Formula, Space group, Theory, Remark, PdAu₃–PdCd₃ mixing energy (I4/mmm endmembers as reference) [meV atom⁻¹]
intermetallic Pd₂Cd₅Au, Cmmm, WC, doubtful: it includes the strain energy of another functional's geometry, -43.76